According to r²SCAN+rVV10, a wurtzite AlN(0001) film sandwiched between Ni-terminated NiSi2(001) electrodes under short-circuit conditions (8 cation planes thick, fluorite-type NiSi2 strained to fit the film, abrupt single-domain model, polarized from bottom to top, with one N vacancy in the outermost layer at the top interface, one per 75 Å², neutral cell, planes counted from the interface that the polarization points away from) (remark: not checked against measurements; an electrode reconstructed) has a layer-resolved defect-induced band shift vs. EF (cation layer 1) of -0.06 eV, a layer-resolved defect-induced band shift vs. EF (cation layer 2) of -0.11 eV, a layer-resolved defect-induced band shift vs. EF (cation layer 3) of -0.17 eV, a layer-resolved defect-induced band shift vs. EF (cation layer 4) of -0.23 eV, a layer-resolved defect-induced band shift vs. EF (cation layer 5) of -0.29 eV and a layer-resolved defect-induced band shift vs. EF (cation layer 6) of -0.34 eV.

At the r²SCAN+rVV10 level, a wurtzite Al0.67Sc0.33N(0001) film sandwiched between Ti-terminated TiN(111) electrodes under short-circuit conditions (8 cation planes thick, ordered alloy with zigzag chains of the rarer cation, rock-salt TiN strained to fit the film, abrupt single-domain model, polarized from bottom to top, with one added H atom in the top electrode, one per 55 Å², neutral cell, planes counted from the interface that the polarization points away from) (remark: not checked against measurements; the electrode is strained by up to 5.6%) shows a layer-resolved defect-induced band shift vs. EF (cation layer 1) of 0.00 eV, a layer-resolved defect-induced band shift vs. EF (cation layer 2) of 0.00 eV, a layer-resolved defect-induced band shift vs. EF (cation layer 3) of 0.00 eV, a layer-resolved defect-induced band shift vs. EF (cation layer 4) of -0.01 eV, a layer-resolved defect-induced band shift vs. EF (cation layer 5) of -0.02 eV and a layer-resolved defect-induced band shift vs. EF (cation layer 6) of -0.02 eV.